DFT results

We ran r²SCAN+rVV10 on Sn5O6 in P21/c and found that its average on-site harmonic force constant for tin is 241 N/m and its average on-site harmonic force constant for oxygen is 197 N/m.
When p-type transport in MgAs4 in P41212 is calculated with HSE06 + SOC, the thermopower at 600 K for a doping level of 1e+18 cm⁻³ is 702 μV K⁻¹, the thermopower at 600 K for a doping level of 1e+19 cm⁻³ is 504 μV K⁻¹, the thermopower at 600 K for a doping level of 1e+20 cm⁻³ is 310 μV K⁻¹ and the thermopower at 600 K for a doping level of 1e+21 cm⁻³ is 126 μV K⁻¹.
When Ni3Mn in I4/mmm is calculated with GGA-PBEsol, the current-weighted MFP at room temperature is 13 nm and the transport spin polarization P (majority minus minority) is 64 %.
We ran r²SCAN on V2CAs in P63/mmc and found that its plasma energy ħω_p is 4.1 eV, its r.m.s. band velocity at the Fermi level is 0.35 ×10⁶ m/s, its electron–phonon coupling-weighted log-average phonon energy ħω_log is 32 meV, its α²F(ω)/ω-weighted RMS phonon energy is 40 meV, its electron-phonon coupling constant λ times mean square phonon energy is 770 meV² and its energy below which phonons contribute 50% of the EPC constant λ is 30 meV.
We ran HSE on p-type transport in rocksalt ErP and found that its thermopower at room temperature for a doping level of 1e+18 cm⁻³ is -6 μV K⁻¹, its thermopower at room temperature for a doping level of 1e+19 cm⁻³ is -6 μV K⁻¹, its thermopower at room temperature for a doping level of 1e+20 cm⁻³ is -5 μV K⁻¹ and its thermopower at room temperature for a doping level of 1e+21 cm⁻³ is 14 μV K⁻¹.
When In2Ca5Sb6 in Pbam is calculated with r²SCAN and r²SCAN+rVV10, the electronic dielectric constant is 12.9, the ionic dielectric constant is 6.70, the refractive index is 3.59, the optical birefringence is 0.367, the reflectivity below the band gap is 0.319 and the αel is 74.9 Å³ per formula unit.
When ZnNiPt2O6 in Cmmm (at 600 K) is calculated with r²SCAN+U, the lattice thermal conductivity is 11 W m⁻¹ K⁻¹, the isotopically pure lattice thermal conductivity is 11 W m⁻¹ K⁻¹, the lattice contribution to the thermal conductivity with 100 nm grains is 6.7 W m⁻¹ K⁻¹, the lattice thermal diffusivity αL is 3.1 mm²/s, the volumetric heat capacity at constant volume is 3.55 MJ/(m³ K) and the specific-heat-weighted anharmonic phonon linewidth in percent of frequency is 2.7.
We ran r²SCAN + SOC on conduction electrons in LaBa2SbO6 in C2/m and found that its peak τ-scaled power factor σS²/τ at room temperature is 9.0 ×10¹⁰ W/(m K² s), its peak τ-scaled power factor σS²/τ at 600 K is 26 ×10¹⁰ W/(m K² s) and its peak τ-scaled power factor σS²/τ at 900 K is 40 ×10¹⁰ W/(m K² s).